First-principles data

We ran DFT (r2SCAN) on Na3SbO3 (I-43m) and found that its electron density-of-states effective mass is 13.04 m_0, its smallest principal value of the conduction-band effective mass tensor is 6.20 m_0, its heaviest principal electron mass is 6.20 m_0, its vertical energy gap from the conduction band edge to the next band up is 0.12 eV, its valence-band DOS effective mass is 18.60 m_0 and its m$_h$* along the lightest direction is 6.62 m_0.

We ran r2SCAN+rVV10 on Li$_2$La$_2$AsI$_5$ (Cmmm) and found that its electron density-of-states effective mass is 0.85 m_0, its smallest principal value of the conduction-band effective mass tensor is 0.18 m_0, its vertical energy gap from the conduction band edge to the next band up is 1.55 eV, its valence-band DOS effective mass is 0.86 m_0, its m$_h$* along the lightest direction is 0.22 m_0 and its effective hole mass m$_h$* along the direction of largest mass is 22.04 m_0.

We ran DFT (r2SCAN) on kesterite Cu2ZnGeS4 (I-4) and found that its electron density-of-states effective mass is 0.20 m_0, its smallest principal value of the conduction-band effective mass tensor is 0.21 m_0, its heaviest principal electron mass is 0.22 m_0, its vertical energy gap from the conduction band edge to the next band up is 1.20 eV, its valence-band DOS effective mass is 1.15 m_0 and its m$_h$* along the lightest direction is 0.80 m_0.

We ran r2SCAN+U on Tl$_2$NiMnO$_6$ (P2$_1$/m) and found that its electron density-of-states effective mass is 0.31 m_0, its smallest vertical gap to the next band up among states near the conduction band edge is 0.35 eV, its smallest principal value of the conduction-band effective mass tensor is 0.27 m_0, its heaviest principal electron mass is 0.35 m_0, its vertical energy gap from the conduction band edge to the next band up is 0.46 eV and its valence-band DOS effective mass is 5.40 m_0.